Calculated properties

crystal	space group	case	functional	remark	pair binding energy (positive when binding is favorable) [eV]
hexagonal ruthenium metal (Ru)	#194	Al on one Ru site paired with Cl displaced from the center of a second, vacant Ru site, 96-site supercell, 3.68 Å apart, on lattice sites 4.27 Å apart, sharing 3 host neighbours, Cl beside 3 Ru	RPBE on rescaled r2SCAN geometries	the same calculation in r2SCAN missed its lab check on indium's pairs in Cu and Ag; may include binding to the vacancy beside Cl; the interaction reaches far, so further shells and periodic images may matter	-0.074